DFT results

| Formula | Space group | System | Method | Strain energy [meV atom⁻¹] | Average in-plane stress (tensile positive) [GPa] |
|---|---|---|---|---|---|
| Au₄Mo | C2/m, #12 | (010) biaxial strain, ε = +1% | EAM (force field) | 0.786 | 0.716 |
| epsilon-InAu₃ | - | (001) biaxial strain, ε = +0.75% | MACE-MPA-0 (machine-learned potential) | 0.441 | 0.491 |